Computed values

Crystal	Symmetry	Functional	Result
LaAgSnSe3	P21/m	r²SCAN+rVV10	energy above hull 82 meV/atom; cohesive energy 4.28 eV/atom; density 6.23 g/cm³; formation energy with spin-orbit coupling -1.114 eV/atom
Bi1 La3 S2	P-3m1, trigonal	r²SCAN+rVV10	quadrupole coupling size (S) 1.06 MHz; highest NQR line (S) 0.531 MHz
Ga2 Ge2 Sr3	C2/m, monoclinic	r2SCAN	electrons per atom (filled shells, Ga 4s) 1.2; band centre from the Fermi level (filled shells, Ga 4s) -6.58 eV; electrons per atom (filled shells, Ga 4p) 2.6; band centre from the Fermi level (filled shells, Ga 4p) -2.41 eV; electrons per atom (filled shells, Ge 4s) 1.6; band centre from the Fermi level (filled shells, Ge 4s) -8.08 eV
CoPTe	Pmn21	r2SCAN	interband ε2 (3 eV) 23; interband ε2 (5 eV) 12